Compound	Case	Method	Remark	H binding energy at fixed charge state q = +4 (free-atom reference, positive = bound) [eV]
N_O with added H near the a-Al₂O₃/a-InGaZnO₄ interface	2.7 Å from interface 1 on the amorphous Al₂O₃ side	hybrid DFT (HSE06)	one site in one model; includes a wider rearrangement of the stack; an unsure charge correction; its depth differs with its charge; the passivant doesn't stay bonded at the defect; not checked against measurements	2.96